Computed values

1. Sc3AlN4 [C2/m], (010) surface, 4.6 Å film: CHGNet 0.3.0 (machine-learned potential) surface energy per unit area 1.7 J m⁻²
2. (001) orthorhombic W2C surface, 10.4 Å film: r²SCAN (remark: doubtful: it includes the strain energy of another functional's geometry) surface energy per unit area 3.5 J m⁻²
3. (100) tetragonal In5P3As2 surface [I-4m2, no. 119], 4.3 Å film: WC (remark: doubtful: it includes the strain energy of another functional's geometry) surface energy per unit area 0.5 J m⁻²
4. (100) monoclinic Hf5ZrN6 surface [C2/m, no. 12], 13.5 Å film: rev-vdW-DF2 (remark: doubtful: it includes the strain energy of another functional's geometry) surface energy per unit area 1.9 J m⁻²
5. (010) orthorhombic MnCoP surface [Pnma, no. 62], 5.2 Å film: GGA-PBE surface energy per unit area 2.1 J m⁻²
6. (010) orthorhombic Li2AgCl3 surface [Immm, no. 71], 5.2 Å film: GGA-PBE (remark: doubtful: it includes the strain energy of another functional's geometry) surface energy per unit area 0.1 J m⁻²
7. B19 WIr [Pmma], (001) surface, 14.6 Å film: PET-MAD-S 1.6 (machine-learned potential) surface energy per unit area 2.8 J m⁻²
8. (100) tetragonal EuRh2As2 surface [I4/mmm, no. 139], 4.0 Å film: GGA-PBEsol surface energy per unit area 1.2 J m⁻²
9. (110) γ-CuBr surface [F-43m, no. 216], 15.8 Å film: PW91 (remark: doubtful: the cells may differ in a second way, such as a distortion that only some of them made, so their differences needn't come from the stated change) surface energy per unit area 0.0 J m⁻²
10. (11-20) rhombohedral MgScAlO4 surface [R3m, no. 160], 6.5 Å film: rigid-ion Morse (force field) surface energy per unit area 1.6 J m⁻²
11. (001) rutile-type PdF2 surface [P42/mnm, no. 136], 8.7 Å film: DFT-LDA (remark: doubtful: it includes the strain energy of another functional's geometry) surface energy per unit area 0.8 J m⁻²
12. (110) orthorhombic TiSiGe surface [F222, no. 22], 8.4 Å film: GGA-PBEsol surface energy per unit area 2.1 J m⁻²
13. (001) cubic Ti2C surface [Fd-3m, no. 227], 4.3 Å film: GGA-PBEsol (remark: doubtful: it includes the strain energy of another functional's geometry) surface energy per unit area 2.1 J m⁻²
14. Na2ZnHfO4 [C2/m], (010) surface, 7.8 Å film: DFT-LDA (remark: doubtful: it includes the strain energy of another functional's geometry) surface energy per unit area 1.8 J m⁻²
15. (10-10) NiAs-type NiBi surface, 10.7 Å film: DFT-LDA (remark: doubtful: it includes the strain energy of another functional's geometry) surface energy per unit area 1.0 J m⁻²
16. (100) orthorhombic In3Ga2As5 surface [Imm2, no. 44], 6.3 Å film: WC (remark: doubtful: it includes the strain energy of another functional's geometry) surface energy per unit area 0.7 J m⁻²
17. (010) alpha-CdP2 surface, 8.2 Å film: GGA-PBE surface energy per unit area 0.7 J m⁻²
18. (11-20) rhombohedral Hg2AsI surface [R3m, no. 160], 9.0 Å film: GGA-PBEsol surface energy per unit area 0.1 J m⁻²
19. SnGeO4 [Cmmm], (010) surface, 6.6 Å film: GGA-PBE surface energy per unit area 0.8 J m⁻²
20. (110) tetragonal Fe2CoPd surface [P4/mmm, no. 123], 3.8 Å film: PET-OMat-S (machine-learned potential) surface energy per unit area 2.0 J m⁻²
21. rock-salt NaCl [Fm-3m], (110) surface, 4.0 Å film: revPBE (remark: doubtful: it includes the strain energy of another functional's geometry) surface energy per unit area 0.2 J m⁻²; vs expt.: NaCl (Fm-3m): surface energy = 0.3 J/m² (in air, splitting)
22. (010) loellingite FeAs2 surface, 14.7 Å film: rSCAN (remark: doubtful: it includes the strain energy of another functional's geometry) surface energy per unit area 1.4 J m⁻²
23. (100) tetragonal Co2ZrSi2 surface [I4/mmm, no. 139], 5.6 Å film: SevenNet-l3i5 (machine-learned potential) surface energy per unit area 2.2 J m⁻²
24. (11-20) rhombohedral Li4Ag2InBi surface [R3m, no. 160], 4.6 Å film: GGA-PBEsol surface energy per unit area 0.7 J m⁻²
25. (11-20) rhombohedral InAlP2 surface [R3m, no. 160], 8.0 Å film: GGA-PBE (remark: doubtful: it includes the strain energy of another functional's geometry) surface energy per unit area 0.7 J m⁻²
26. (110) fcc Ti surface, 5.7 Å film: rev-vdW-DF2 (remark: doubtful: it includes the strain energy of another functional's geometry) surface energy per unit area 2.1 J m⁻²; vs expt.: Ti (phase not stated): mean surface energy = 1.7 J/m² (high temperature, printed temperature unit doubtful)
27. (100) orthorhombic TiMo surface [Cmmm, no. 65], 6.4 Å film: PET-OMat-S (machine-learned potential) surface energy per unit area 2.3 J m⁻²
28. (11-20) hexagonal ScAuGe surface [P63mc, no. 186], 8.6 Å film: rev-vdW-DF2 (remark: doubtful: it includes the strain energy of another functional's geometry) surface energy per unit area 1.5 J m⁻²
29. (100) orthorhombic Li2Mg surface [Cmcm, no. 63], 7.3 Å film: GGA-PBE surface energy per unit area 0.6 J m⁻²
30. (11-20) trigonal TaMoCN surface [P3m1, no. 156], 5.9 Å film: r²SCAN surface energy per unit area 2.6 J m⁻²
31. Fe2PtPd [Pmmm], (110) surface, 4.3 Å film: DFT-LDA (remark: doubtful: it includes the strain energy of another functional's geometry) surface energy per unit area 2.4 J m⁻²
32. (11-20) hexagonal CoCu surface [P-6m2, no. 187], 4.9 Å film: RPBE (remark: doubtful: it includes the strain energy of another functional's geometry) surface energy per unit area 1.7 J m⁻²